First-principles data

Compound & Space group & System & Functional & Remark & Result \\
\hline
triclinic Mo2TiZrC4 & P-1, No. 2 & tantalum incorporated on the zirconium sublattice (Ta_Zr), 1 out of 4 & DFT-PBEsol & - & electronic density of states near the Fermi level (within about 0.4 eV) 0.320 states/eV per atom \\
tetragonal Ta2CaBaO6 & P4/mmm, No. 123 & - & DFT-r2SCAN & - & electronic density of states near the Fermi level (within about 0.4 eV) 0.255 states/eV per atom \\
InTi2N MAX phase & - & arsenic incorporated on the indium sublattice (As_In), dopant: As, 12.5% & DFT (LDA) & - & electronic density of states near the Fermi level (within about 0.4 eV) 0.568 states/eV per atom \\
hexagonal Fe3Zr2Si & P63/mmc, No. 194 & hafnium incorporated on the zirconium sublattice (Hf_Zr), dopant: Hf, 25% & DFT-HSE06 & - & electronic density of states near the Fermi level (within about 0.4 eV) 0.473 states/eV per atom; DOS spin polarization near EF -22.86 %; net spin magnetic moment per cell 10.96 μ_B; highest spin moment of any atom 2.908 μ_B \\
monoclinic ZrMnLi2Se4 & P2/m, No. 10 & neutral vacant zirconium site (Va_Zr), 32-atom supercell & DFT-PBEsol & not the ground state & electronic density of states near the Fermi level (within about 0.4 eV) 0.269 states/eV per atom; DOS spin polarization near EF 73.62 %; net spin magnetic moment per cell 16 μ_B; highest spin moment of any atom 3.713 μ_B \\
θ-Al2Cu & I4/mcm & Ti substituting for Cu, 12.5% Ti & DFT-r2SCAN & - & electronic density of states near the Fermi level (within about 0.4 eV) 0.364 states/eV per atom \\
tetragonal YLa2MgO & P4/mmm, No. 123 & - & HISS & - & electronic density of states near the Fermi level (within about 0.4 eV) 0.679 states/eV per atom \\
monoclinic NiCo8Fe & Pm, No. 6 & - & DFT-PBEsol & - & electronic density of states near the Fermi level (within about 0.4 eV) 1.106 states/eV per atom; DOS spin polarization near EF -36.74 %; highest spin moment of any atom 2.357 μ_B \\
Mg4NiCu & P4/mcc & - & DFT-PBEsol & - & electronic density of states near the Fermi level (within about 0.4 eV) 0.400 states/eV per atom \\
CoAu2Cu3Sn6 & P3m1 & - & BEEF-vdW & - & electronic density of states near the Fermi level (within about 0.4 eV) 0.448 states/eV per atom \\
monoclinic IrBaO3 & C2/c, No. 15 & lanthanum incorporated on the barium sublattice (La_Ba) (10-fold site), 1 out of 6 & DFT-r2SCAN & - & electronic density of states near the Fermi level (within about 0.4 eV) 0.563 states/eV per atom \\
MnIr2Al3 & P4/mmm & - & DFT-r2SCAN & - & electronic density of states near the Fermi level (within about 0.4 eV) 0.301 states/eV per atom; DOS spin polarization near EF -19.25 %; highest spin moment of any atom 3.026 μ_B \\
orthorhombic IrTiGe & Pnma, No. 62 & - & MS0 & - & electronic density of states near the Fermi level (within about 0.4 eV) 0.635 states/eV per atom \\
tetragonal ZnPd14Sc & P4/mmm, No. 123 & neutral vacant palladium site (Va_Pd) (site 5 of 5), 32-atom supercell & DFT-PBEsol & - & electronic density of states near the Fermi level (within about 0.4 eV) 1.088 states/eV per atom \\
monoclinic ReSnNb2Se8 & Cm, No. 8 & - & DFT (LDA) & - & electronic density of states near the Fermi level (within about 0.4 eV) 0.418 states/eV per atom \\
hexagonal Al6Ga4PdAgLi6 & P-62m, No. 189 & - & BEEF-vdW & - & electronic density of states near the Fermi level (within about 0.4 eV) 0.289 states/eV per atom; E_mix (ref. Li3PdGa2Al3 and Li3AgGa2Al3, both P-62m) -0.156 meV/atom \\
rhombohedral VTa4HfC4 & R-3m, No. 166 & neutral vacant tantalum site (Va_Ta) (site 1 of 2), 40-atom supercell & OFR2 & - & electronic density of states near the Fermi level (within about 0.4 eV) 0.376 states/eV per atom \\
tetragonal Al2NiRh & P4/mmm, No. 123 & neutral aluminum-on-nickel antisite defect (Al_Ni) (next to 8 Al, 1 Ni and 5 Rh), 24-atom supercell & DFT-HSE06 & doubtful: the average over energy may be far from the value at the Fermi level itself, and can even change the other way & electronic density of states near the Fermi level (within about 0.4 eV) 0.367 states/eV per atom \\
trigonal PdZr3Hf3Sb2 & P31m, No. 157 & neutral hafnium-on-zirconium antisite defect (Hf_Zr), 27-atom supercell & DFT-HSE06 & - & electronic density of states near the Fermi level (within about 0.4 eV) 0.465 states/eV per atom \\
trigonal Mo3TiSi2C6 & P3m1, No. 156 & nitrogen incorporated on the carbon sublattice (N_C) (site 5 of 6), 1 out of 24 & optB88-vdW & doubtful: the cells may differ in a second way, such as a distortion that only some of them made, so their differences needn't come from the stated change & electronic density of states near the Fermi level (within about 0.4 eV) 0.421 states/eV per atom \\
tetragonal AuLaN & P4/nmm, No. 129 & neutral vacant gold site (Va_Au), 24-atom supercell & MS0 & - & electronic density of states near the Fermi level (within about 0.4 eV) 0.223 states/eV per atom \\
NiAs-type CuSn & P63/mmc, No. 194 & palladium incorporated on the tin sublattice (Pd_Sn), dopant: Pd, 6.25% & HISS & - & electronic density of states near the Fermi level (within about 0.4 eV) 0.282 states/eV per atom \\
Ti2S3Te & Pm & - & HSE06+D3(BJ) & - & electronic density of states near the Fermi level (within about 0.4 eV) 0.211 states/eV per atom \\
trigonal TiTa2Sr3O9 & P-3m1, No. 164 & neutral vacant oxygen site (Va_O) (next to 1 Ta and 1 Ti), 30-atom supercell & PBEsol+U & - & electronic density of states near the Fermi level (within about 0.4 eV) 0.296 states/eV per atom \\
tetragonal Pd5TiSi & P4/mmm, No. 123 & - & DFT-r2SCAN & - & electronic density of states near the Fermi level (within about 0.4 eV) 0.537 states/eV per atom \\
TiMo3 & Cmmm & neutral Ti-on-Mo antisite (next to 6 Mo and 2 Ti), 36-atom cell & DFT-r2SCAN & doubtful: the average over energy may be far from the value at the Fermi level itself, and can even change the other way & electronic density of states near the Fermi level (within about 0.4 eV) 0.848 states/eV per atom \\
rhombohedral Bi4AuPd2 & R-3m, No. 166 & neutral palladium-on-gold antisite defect (Pd_Au), 28-atom supercell & r²SCAN+D3(BJ) & - & electronic density of states near the Fermi level (within about 0.4 eV) 0.427 states/eV per atom \\
orthorhombic BiGaSn3In3 & Pmm2, No. 25 & - & PBEsol+D3 & - & electronic density of states near the Fermi level (within about 0.4 eV) 0.477 states/eV per atom \\
monoclinic Pt4SSe3Te4 & Pm, No. 6 & neutral vacant selenium site (Va_Se) (site 2 of 3), 24-atom supercell & rev-vdW-DF2 & - & electronic density of states near the Fermi level (within about 0.4 eV) 0.383 states/eV per atom \\
triclinic Ni3P & P1, No. 1 & chlorine incorporated on the phosphorus sublattice (Cl_P), 1 out of 8 & DFT-r2SCAN & - & electronic density of states near the Fermi level (within about 0.4 eV) 0.673 states/eV per atom \\
rhombohedral YLaPS & R3m, No. 160 & selenium incorporated on the sulfur sublattice (Se_S), 1 out of 7 & HISS & - & electronic density of states near the Fermi level (within about 0.4 eV) 0.293 states/eV per atom \\
trigonal Ni6ZrGe6 & P-31m, No. 162 & - & DFT-HSE06 & - & electronic density of states near the Fermi level (within about 0.4 eV) 0.425 states/eV per atom \\